| crystal | case | functional | remark | average bond length around Zn [Å] | shift of Zn away from its nominal lattice site [Å] | average first-shell distance around the replaced atom in the undoped lattice [Å] |
|---|---|---|---|---|---|---|
| heavily doped GaSb (F-43m) with 1.56% substitution of Ga by Zn ([Zn] = 2.7×10²⁰ cm⁻³) | periodically repeated neutral dopants, r2SCAN+rVV10 lattice constants of the pristine host, site symmetry -43m | r2SCAN | not checked against measurements | 2.599 | 0.00 | 2.643 |